Nb5RuIr4 (P4/mmm) / r²SCAN / ratio of absorption cross-section to particle volume for a small sphere suspended in water at wavelengths of 400 to 700 nm: 7.9 μm²/μm³ / ratio of absorption cross-section to particle volume for a small sphere suspended in water at wavelengths of 700 to 1350 nm: 6.2 μm²/μm³
Cu2Zn (Cmmm) / r²SCAN / elastic tensor component C44: 85.7 GPa / elastic tensor component C55: 87.3 GPa / elastic tensor component C66: 80.2 GPa
LiBaLaS3 (Pnma) / HSE06 / calculated energy band gap: 2.73 eV
CaAu2Sb (Pmmm) / r²SCAN / V_zz(Ca): -1.03 ×10²¹ V/m² / η of the EFG at Ca: 0.05 / magnitude of e²qQ/h at the Ca site: 1.01 MHz / highest Ca NQR frequency: 0.217 MHz / V_zz(Sb): -17.0 ×10²¹ V/m² / η of the EFG at Sb: 0.62
Mg4In5Sn2 (P2/m) / r²SCAN / K_0: 45 GPa
ScZr4Zn5 (P4/mmm) / r²SCAN / imaginary part of the interband dielectric function at 0.5 eV: 37 / imaginary part of the interband dielectric function at 0.75 eV: 41 / imaginary part of the interband dielectric function at 1 eV: 25 / imaginary part of the interband dielectric function at 1.25 eV: 24 / imaginary part of the interband dielectric function at 1.5 eV: 23 / imaginary part of the interband dielectric function at 2 eV: 26
CaPtSi (P2_1/c) / r²SCAN / density of states at the Fermi level: 0.21 per eV per atom
CaCo4Si6 (I-42m) / r²SCAN / V_zz(Ca): 4.46 ×10²¹ V/m² / η of the EFG at Ca: 0.00 / magnitude of e²qQ/h at the Ca site: 4.40 MHz / highest Ca NQR frequency: 0.942 MHz / V_zz(Co): -4.05 ×10²¹ V/m² / η of the EFG at Co: 0.70
C10H14ClN3O2 (Cc) / r²SCAN+rVV10 / effective electron mass at 4° to the c direction: 3.3 m_e / effective mass of electrons at an angle of 4° to the normal of the (100) plane: 5.6 m_e
NaAgMnI4 (I-4) / r²SCAN+U+rVV10 / ΔH_f: -0.79 eV/atom
MgCdTe2 (I-42d) / r²SCAN+rVV10 / V_zz(Te): -9.79 ×10²¹ V/m² / η of the EFG at Te: 0.91
Li7OF5 (Cmcm) / r²SCAN / energy offset between the first and second valence bands: 0.00 eV
Nb5Sn2Ge (I4/mcm), Sn-119 Mossbauer data / r²SCAN / δ(Sn) relative to CaSnO3 or SnO2: 1.54 mm/s / Sn quadrupole splitting: -0.96 mm/s / V_zz(Sn): 11.6 ×10²¹ V/m² / η of the EFG at Sn: 0.06
Sc2Pt2GaGe3 (Cm) / r²SCAN / number of 4p electrons per gallium atom in filled states: 2.3 / occupied Ga 4p band center relative to the Fermi level: -3.71 eV / number of 4s electrons per germanium atom in filled states: 1.4 / occupied Ge 4s band center relative to the Fermi level: -9.09 eV / number of 4p electrons per germanium atom in filled states: 2.9 / occupied Ge 4p band center relative to the Fermi level: -3.82 eV
Ag2InSnS4 (Pmn2_1) / r²SCAN+rVV10 / K_0: 52 GPa
LiEuGdSe3 (C2/m) / r²SCAN+rVV10 / net magnetic moment μ: 0.00 μB/atom
Ag2Au3In2 (C2/m) / r²SCAN / average Bader volume of Ag: 18.5 Å³ / average Bader volume of Au: 20.9 Å³ / average Bader volume of In: 18.5 Å³
CoNbTe5 (Cmcm) / r²SCAN+rVV10 (remark: metallic, and in good metals electrons carry most of the heat) / Pugh ratio (K/G): 1.99 / speed of longitudinal sound waves: 3.12 km s⁻¹ / sound velocity v_T (shear mode): 1.71 km s⁻¹ / Debye-averaged speed of sound: 1.91 km s⁻¹ / Debye temperature θ_D: 192 K / minimum lattice thermal conductivity: 0.42 W/m·K
Mg2IrPt9 (P4/mmm) / r²SCAN / worst-axis ρ_0λ: 22.5 ×10⁻¹⁶ Ω m² / charge-current spin polarization P_j: 0.0 %
BaRh3Ga2 (P6/mmm) / r²SCAN / shear modulus μ: 61.6 GPa / Young's modulus: 159 GPa / Poisson's ratio σ: 0.29 / theoretical density: 8.85 g/cm³ / bulk modulus: 125 GPa / universal anisotropy index A^U: 0.18
Ta2PtS5 (Cmcm) / r²SCAN+rVV10 / Fermi-level DOS projected onto Pt 5d orbitals (per eV per Pt atom): 0.13 / Fermi-level DOS projected onto Ta 5d orbitals (per eV per Ta atom): 0.21 / Fermi-level DOS projected onto S 3p orbitals (per eV per S atom): 0.044
Cs5Tl2Br12 (P-1) / r²SCAN+rVV10 / net magnetic moment μ: 0.05 μB/atom
Ti2Pd2In (P42/mnm) / r²SCAN / imaginary part of the interband dielectric function at 3 eV: 12 / imaginary part of the interband dielectric function at 5 eV: 11
C15H11NO3 (P-1) / r²SCAN+rVV10 / conduction-band density-of-states effective mass: 8.5 m_e / CB effective density of states at room temperature: 6.2e+20 cm⁻³ / spacing of the two lowest CBs: 0.01 eV / effective mass of a hole (m*_h): 3.2 m_e / hole DOS effective mass: 5.3 m_e / effective density of states at the valence band edge at room temperature: 3.1e+20 cm⁻³
YV2Al20 (Fd-3m) / r²SCAN / optical reflectivity R at 450 nm: 64 % / optical reflectivity R at 550 nm: 66 % / optical reflectivity R at 633 nm: 68 % / optical reflectivity R at 650 nm: 69 %
MgIrGa (P-6m2) / r²SCAN / DOS at E_F with SOC: 0.30 per eV per atom
La12Rh6In (Im-3) / r²SCAN / unscreened Drude plasma energy: 2.23 eV / lowest plasmon frequency: 10.42 eV / −ε_1/ε_2 at 633 nm: 0.18 / solar energy absorption of an opaque layer: 41 % / T_vis of a 10 nm film: 27 % / mean imaginary dielectric constant ε₂ due to interband transitions at wavelengths of 800 to 2500 nm: 41
Hg3(BO3)2 (R-3c) / r²SCAN+rVV10 shifted to the HSE06 gap / n(0): 1.99 / ion-clamped dielectric constant: 3.97 / optical constant n at 589 nm: 2.04 / optical anisotropy Δn in the long-wavelength limit: 0.259 / birefringence Δn at 589 nm: 0.288 / V-number: 28
Ti2FeAs (P2_1/m) / r²SCAN / Fermi-level DOS projected onto Ti 3d orbitals (per eV per Ti atom): 0.79 / Fermi-level DOS projected onto Fe 3d orbitals (per eV per Fe atom): 0.43 / Fermi-level DOS projected onto As 4s orbitals (per eV per As atom): 0.014 / Fermi-level DOS projected onto As 4p orbitals (per eV per As atom): 0.14
TiBr2 (P6_3mc) / r²SCAN+U+rVV10 / Ti–Br nearest-neighbor distance: 2.71 angstrom
Cs3BiCl6 (C2/c) / r²SCAN + SOC / hole-band spin splitting: 0.00 meV / VB spin-splitting coefficient α: 0.00 eV Å / spin splitting Δ_CB: 0.00 meV / k-linear conduction-band spin-splitting coefficient: 0.00 eV Å
Ca2MnRhO6 (C2/m) / HSE06 / calculated energy band gap: 0.37 eV